Within PBEsol, rhombohedral Y<sub>2</sub>In<sub>2</sub>AlN<sub>5</sub> (yttrium indium aluminum nitride) [R-3m, no. 166] (under +1.5% shear between [0001] and [11-20]) is found to have an energy relative to the unstrained cell of 0.772 meV/atom and a shear stress of 1.331 GPa. Within r2SCAN, orthorhombic GeGa<sub>2</sub>O<sub>4</sub> [Ama2, no. 40] ((010) plane strained biaxially by -1%) is found to have a lattice constant a of 8.202 Å, a lattice constant b of 9.862 Å, a lattice constant c of 5.027 Å, a density of 4.510 g/cm³, a mean distance to the nearest neighbour of 1.832 Å and a shortest distance from Ga to its first shell of neighbours of 1.782 Å. trigonal NaScMnCl<sub>6</sub> (sodium scandium manganese chloride) [P312, no. 149] was studied in HSE06, where its lowest optical phonon at the zone centre (negative if imaginary) equals 71.76 cm⁻¹. Within PET-MAD-S 1.6 (machine-learned potential), monoclinic CdHgS<sub>2</sub> (cadmium mercury sulfide) [C2, no. 5] is found to have a volume of 23 Å³/atom.